Computed values

| Formula | Symmetry | Theory | Result | measured |
|---|---|---|---|---|
| Bi3Co | R32 | r2SCAN+rVV10 | calculated density 9.91 g/cc; decomposition energy (negative if stable) 121 meV per atom; cohesive energy per atom 3.04 eV/atom; electronic density of states at the Fermi level N(E_F) 0.44 per eV per atom | - |
| AgBi3CaRhTi | Pmm2 | DFT-r2SCAN | calculated density 9.04 g/cc; decomposition energy (negative if stable) 66 meV per atom; cohesive energy per atom 3.60 eV/atom; electronic density of states at the Fermi level N(E_F) 0.33 per eV per atom | - |
| As2SrZr | R-3m | DFT-r2SCAN | calculated density 5.46 g/cc; decomposition energy (negative if stable) -69 meV per atom; cohesive energy per atom 4.69 eV/atom; electronic density of states at the Fermi level N(E_F) 0.11 per eV per atom | - |
| Ga2NiSb3 | P3m1 | r2SCAN+rVV10 | calculated density 6.42 g/cc; decomposition energy (negative if stable) 64 meV per atom; cohesive energy per atom 3.40 eV/atom; electronic density of states at the Fermi level N(E_F) 0.21 per eV per atom | - |
| β-B2O3 | Cmc21 | DFT-r2SCAN | calculated density 3.10 g/cc; decomposition energy (negative if stable) 11 meV per atom; cohesive energy per atom 6.71 eV/atom | density = 3.11 g/cm³ (B2O3-II); B2O3 (phase not stated): cohesive energy = 3145.7 kJ/mol (298 K, enthalpy of atomisation at 298.15 K) |
| copper(II) molybdate | P2_1 | r2SCAN+U | calculated density 5.32 g/cc; decomposition energy (negative if stable) 80 meV per atom | - |
| CaCuS2Sn | Pm | DFT-r2SCAN | calculated density 4.43 g/cc; decomposition energy (negative if stable) 41 meV per atom; cohesive energy per atom 4.17 eV/atom; electronic density of states at the Fermi level N(E_F) 0.07 per eV per atom | - |
| FeLi2S5Y2 | P2_1/m | DFT-r2SCAN | calculated density 3.23 g/cc; decomposition energy (negative if stable) 48 meV per atom; cohesive energy per atom 4.84 eV/atom | - |
| CuHfF2 | P2/c | DFT-r2SCAN | calculated density 8.93 g/cc; decomposition energy (negative if stable) 91 meV per atom; cohesive energy per atom 5.53 eV/atom; electronic density of states at the Fermi level N(E_F) 0.14 per eV per atom | - |
| BBaBe2F3O3 | P6_3 | r2SCAN+rVV10 | calculated density 3.91 g/cc; decomposition energy (negative if stable) 2 meV per atom; cohesive energy per atom 6.16 eV/atom | - |
| Ag5SbPON | P1 | r2SCAN+rVV10 | calculated density 7.86 g/cc; decomposition energy (negative if stable) 47 meV per atom; cohesive energy per atom 3.71 eV/atom; electronic density of states at the Fermi level N(E_F) 0.18 per eV per atom | - |
| Ca5Si6O17·5H2O | Cm | r2SCAN+rVV10 | calculated density 2.63 g/cc; decomposition energy (negative if stable) 27 meV per atom; cohesive energy per atom 5.43 eV/atom | Ca5Si6O17(H2O)5 (clinotobermorite-1A (MDO2), triclinic, P1): density = 2.611 g/cm³ (C-centred triclinic cell, X-ray density) |
| I5YYb | C2/m | r2SCAN+rVV10 | calculated density 5.54 g/cc; decomposition energy (negative if stable) 41 meV per atom; cohesive energy per atom 3.61 eV/atom | - |
| cobalt diphosphide | Pa-3 | DFT-r2SCAN | calculated density 5.06 g/cc; cohesive energy per atom 4.10 eV/atom; electronic density of states at the Fermi level N(E_F) 0.96 per eV per atom | CoP2 (monoclinic, P21/c): density = 5.08 g/cm³ (300 K) |
| BLa7 | P2_1/m | DFT-r2SCAN | calculated density 5.95 g/cc; cohesive energy per atom 4.32 eV/atom; electronic density of states at the Fermi level N(E_F) 0.95 per eV per atom | - |
| GeInLiNa | P-3m1 | DFT-r2SCAN | calculated density 4.16 g/cc; decomposition energy (negative if stable) 30 meV per atom; cohesive energy per atom 2.51 eV/atom; electronic density of states at the Fermi level N(E_F) 0.09 per eV per atom | - |